Within r²SCAN, GaRh5Ti2 (Pbam) is found to have a bare Drude plasma energy of 2.90 eV, a minimum unscreened plasma energy over polarizations of 2.34 eV, an energy of the lowest-lying plasmon of 22.20 eV, a solar energy absorption of an opaque layer of 41 %, a visible transmittance T_vis at a film thickness of 10 nm of 10 % and a hyperbolic bandwidth of 0.00 eV.
Within r2SCAN+rVV10, Rb2NiVS4 (Fddd) is found to have a cell volume per atom of 25.6 Å³ per atom.